## trigonal SrLuMgGa₂S₆F in P312, #149
r²SCAN results
r2SCAN high-frequency relative permittivity: 4.55

## monoclinic SiTe₂ in P2₁/c, #14
r²SCAN results
r2SCAN high-frequency relative permittivity: 7.26

## BeB2ON2 in Cmc21
r²SCAN results
r2SCAN high-frequency relative permittivity: 3.94

## hexagonal B₅O₃N₃ in P6̄2m, #189
r²SCAN results
r2SCAN high-frequency relative permittivity: 3.17

## smithsonite (ZnCO3) in R-3c
r²SCAN results
r2SCAN high-frequency relative permittivity: 3.24

## tetragonal MgHg₄S₅ in I4̄m2, #119
r²SCAN results
r2SCAN high-frequency relative permittivity: 8.32

## cubic CsY₃F₁₀ in Fm3̄m, #225
r²SCAN results
r2SCAN high-frequency relative permittivity: 2.46

## monoclinic Zn₂SbN₃ in Cc, #9
r²SCAN results
r2SCAN high-frequency relative permittivity: 8.12

## trigonal ZnHfN₂ in P3m1, #156
r²SCAN results
r2SCAN high-frequency relative permittivity: 7.47

## cubic MgZn₃Te₄ in P4̄3m, #215
r²SCAN results
r2SCAN high-frequency relative permittivity: 7.02

## monoclinic Mg₁₁CdZn₁₂O₂₄ in Pm, #6
r²SCAN results
r2SCAN high-frequency relative permittivity: 3.49

## tetragonal CuGa₃P₂S₂ in P4̄m2, #115
r²SCAN results
r2SCAN high-frequency relative permittivity: 8.51